LiPb3SiSe4I3 (P63), As on Se's site by the study of a defect (r2SCAN, along one configuration coordinate) -> defect electron-phonon coupling strength (Huang-Rhys S) 20.3
Mg3N2 (Ia-3), Li on Mg's site by the study of a defect (r2SCAN, along one configuration coordinate) -> defect electron-phonon coupling strength (Huang-Rhys S) 6.6, width of the acceptor-related luminescence band at room temperature 0.43 eV